With HSE06-D3(BJ)//r²SCAN+rVV10, we obtain for the reaction Cl* → Cl(g) (desorption of a radical) at a surface As atom on β2(2×4) InAs (001) slab with an otherwise bare surface (a neighbouring As bears nothing, the dimer is a top one, 2.96 nm² cell) (remark: not checked against measurements) a desorption energy of 2.04 eV.
With transition-state theory on rev-vdW-DF2//r²SCAN+rVV10, we obtain for the reaction F* + H* → HF(g) (recombinative desorption) at facing atoms of two dimer rows (Si-F and Si-H) on otherwise H-covered Si(001)-2×1 (2.36 nm² cell) (remark: r2SCAN+rVV10 missed its lab check on barriers) a log10 of the rate constant of crossing the barrier in s⁻¹ (400 °C) of -8.6, a log10 of the rate constant of crossing the barrier in s⁻¹ (600 °C) of -3.5, a log10 of the rate constant of crossing the barrier in s⁻¹ (800 °C) of -0.3 and a log10 of the rate constant of crossing the barrier in s⁻¹ (1000 °C) of 1.9.
With HSE06 on r²SCAN geometries, we obtain for an In atom (bonded to 7 O at 2.10 to 2.52 Å) in amorphous In-Ga-O with In:Ga = 2:1 (defect-free, melt-quenched sample 4) (remark: such values missed their lab check, which had only other elements; a learned potential made the glass) a quadrupole coupling C_Q of ¹¹⁵In of -251 MHz.
With RPBE//r²SCAN+rVV10, we obtain for the reaction B(C2H5)3(g) → B(C2H5)2* + C2H5* (dissociative adsorption; B(C2H5)2 goes to the N atom and C2H5 to the Al atom) at two bonded surface atoms (bare Al and bare N) on adsorbate-free AlN(10-10) (in-plane supercell area of 1.23 nm²) (remark: r2SCAN+rVV10 missed its lab check on barriers) an activation barrier (from the adsorbed state) of 0.00 eV, a transition-state energy (relative to the separated reactants) of -0.16 eV and a reverse barrier of 0.43 eV.
With r²SCAN+rVV10, we obtain for the band of the W-F stretch of F bonded to Ru and W (the higher in wavenumber of 2 such; one mode per cell) at the reacting site before the step WF5* → WF4* + F* (earlier: WF6 dissociates at its bond to F) on Ru(0001) (clean) (in-plane cell area of 1.0 nm²) a mean length of the stretching bonds of 2.021 Å, a Cartesian force constant between the bond's two atoms (along the bond) of 7.7 eV/Å² and a share of the named motion in the band of 63 %.
With r²SCAN with a full core hole, we obtain for a hydroxyl's O at interstitial H (charge +1) in amorphous multicomponent oxide with In, Ga and Zn cations in a mole ratio of 3:1:1 (remark: such values missed their lab check; a learned potential made the glass; some sites aren't minima in HSE06; some sites include a lasting rearrangement of the glass) a centroid of the O K-edge absorption (over 528 to 548 eV, with 1 eV broadening, calibrated to ZnO's measured peak, mean over 32 sites) of 539.33 eV, a centroid of the O K-edge absorption (over 528 to 548 eV, with 1 eV broadening, calibrated to ZnO's measured peak, lowest of 32 sites) of 538.78 eV, a centroid of the O K-edge absorption (over 528 to 548 eV, with 1 eV broadening, calibrated to ZnO's measured peak, highest of 32 sites) of 539.94 eV, a scatter (1σ) of the centroid of the O K-edge absorption (over 32 sites) of 0.26 eV, a centroid of the O K-edge absorption (over 528 to 548 eV, with 1 eV broadening, calibrated to ZnO's measured peak, mean over the 5 sites where it's bonded to 2 In and 1 Zn) of 539.36 eV and a centroid of the O K-edge absorption (over 528 to 548 eV, with 1 eV broadening, calibrated to ZnO's measured peak, mean over the 13 sites where it's bonded to 3 In) of 539.26 eV.
With ωB97X-D3(BJ), we obtain for the reactant complex of the gas-phase ligand exchange Mo(CH2CHCH2)Cp(CO)2 + Al(CH3)2Cl → MoCpCl(CO)2 + Al(CH2CHCH2)(CH3)2 (singlet) a Al-C distance (bond that the reaction forms) of 3.95 Å and a Al-C Mayer bond order (bond that the reaction forms) of 0.00.
With r²SCAN+rVV10, we obtain for initially bare Mo(100), after adsorbing 2.5 H per nm² (0.79 nm² cell) (remark: r2SCAN+rVV10's magnetism here may be an artefact) a mean Bader charge (added H bonded to 2 Mo) of -0.48 e and a mean H-Mo bond length (added H bonded to 2 Mo) of 1.911 Å.
With G0W0@ωB97X-D3(BJ)//ωB97X-D3(BJ), we obtain for gaseous Hf(NMe2)3(NSi2H6) (name: tris(dimethylamido)(disilylamido)hafnium) (remark: not checked against measurements) a binding energy of occupied level 7 (counted from the highest, with levels of like energy grouped) of 11.6 eV, a binding energy of occupied level 8 (counted from the highest, with levels of like energy grouped) of 12.1 eV, a binding energy of occupied level 9 (counted from the highest, with levels of like energy grouped) of 12.9 eV, a binding energy of occupied level 10 (counted from the highest, with levels of like energy grouped) of 13.1 eV, a binding energy of occupied level 11 (counted from the highest, with levels of like energy grouped) of 13.4 eV and a binding energy of occupied level 12 (counted from the highest, with levels of like energy grouped) of 13.8 eV.
With ωB97M-V//ωB97X-D3(BJ), we obtain for the gas-phase protolysis Ti(N(CH3)2)3Cp + N2H4 → Ti(N(CH3)2)3(NH2NH) + CpH (remark: this method missed its lab check on activation energies; part of the path wasn't followed, so the barrier may be higher) an activation enthalpy at 298 K (from separated reactants, singlet path) of 85.7 kJ/mol.
With rev-vdW-DF2, we obtain for the decomposition of surface-bound SiBr2I to surface-bound SiBrI and Br on Si-terminated ZrSi2(021) (c < a < b) (remark: this method missed its lab check; the saddle is mainly another motion than the bond's breaking) an activation barrier from the adsorbed reactant of 0.33 eV.
Calculations on an O vacancy with added S near the interface of amorphous SiO2 on amorphous InGaZnO4 (6.4 Å into the amorphous InGaZnO4 from interface 1) with r2SCAN meta-GGA (remark: one site in one model; a metastable level in HSE06; the glass itself may hold the carrier; includes a wider rearrangement of the stack; an unsure charge correction; the same calculation in HSE06 missed its lab check) yield a transition level above valence band of amorphous InGaZnO4 (+3/+2) of 0.23 eV.